Calculations on Sc4C2PI in No. 194 with r2SCAN+rVV10 yield a formation enthalpy of -1.1 eV/atom.
Calculations on HoNiTe2 in No. 164 with DFT (r2SCAN) (remark: 4f moments left out; the magnetic order is undecided) yield a magnetic moment of 0.1 μB per atom.
Calculations on a neutral O vacancy in Sr3La4Cu7O21 in No. 146 (O-rich conditions) with DFT (r2SCAN) yield a defect formation enthalpy ΔHf of 0.2 eV.
Calculations on a (1 1 0)-oriented CaAu surface in No. 141 with DFT-PBE yield a WF of 3.1 eV.